With DFT (r2SCAN), we obtain for YOsIrB2 [No. 43] a heat of formation of -0.72 eV atom⁻¹.

With DFT (r2SCAN), we obtain for SmRh6Be2In [No. 225] a D_calc of 10.05 g cm⁻³, an energy relative to competing phases of 244 meV/atom and an electronic DOS g(EF) of 0.84 per eV per atom.

Calculations on cesium hexafluoroaurate [No. 148] with DFT (r2SCAN) yield a heat of formation of -1.72 eV atom⁻¹.

Calculations on Co6BP2 [No. 189] with DFT (r2SCAN) yield a D_calc of 7.93 g cm⁻³, a cohesive energy of 4.86 eV atom⁻¹ and an electronic DOS g(EF) of 0.723 per eV per atom.